With HSE06, we obtain for the (1 0 0) surface of Hf<sub>2</sub>TiGa<sub>2</sub> (space group #127) (film thickness 6.9 Å) a magnetization M of 0.5 μ_B/atom.
With LDA, we obtain for the (0 0 1) surface of CoPt<sub>2</sub> (space group #63) (film thickness 9.5 Å) a magnetization M of 0.8 μ_B/atom.
With r²SCAN, we obtain for a (001) film of Ti5MoMn6 (about 12 Å thick ({110} on the underlying cubic axes), with Nb for the outermost Ti) (remark: doubtful) a magnetization M of 0.4 μ_B/atom.
With PBEsol+SOC, we obtain for VSnS<sub>2</sub>Se<sub>2</sub> (space group #10) a magnetization M of 0.1 μ_B/atom.
With r²SCAN, we obtain for a (001) film of Fe<sub>2</sub>PdNi<sub>6</sub> (~7 Å thick, indexed on the ordered crystal's axes, outermost Ni replaced by Mn) a magnetization M of 1.9 μ_B/atom.
Calculations on the (1 0 0) surface of RhCo<sub>8</sub> (space group #139) (film thickness 7.5 Å) with PBEsol yield a magnetization M of 1.6 μ_B/atom.
Calculations on CuNb2O6 (space group P-1) with HSE06 (remark: not the ground state) yield a magnetization M of 0.1 μ_B/atom.
With PBEsol, we obtain for the (110) surface of K2NaCrF6 (space group Fm-3m) (11.7 Å film) a magnetization M of 0.3 μ_B/atom.
Calculations on a (10-10) film of LaRuZn (~12 Å thick, indexed on the ordered crystal's axes, outermost La replaced by Pr) with PBEsol (remark: doubtful) yield a magnetization M of 0.1 μ_B/atom.
With PBEsol, we obtain for the (0 1 0) surface of Li<sub>2</sub>NiO<sub>3</sub> (space group #12) (film thickness 8.4 Å) a magnetization M of 0.2 μ_B/atom.
Calculations on the (0 0 1) surface of Fe<sub>2</sub>Al (space group #141) (film thickness 11.2 Å) with r²SCAN yield a magnetization M of 1.7 μ_B/atom.
Calculations on Hf<sub>2</sub>CrN<sub>3</sub> (space group #139) with HSEsol yield a magnetization M of 0.5 μ_B/atom.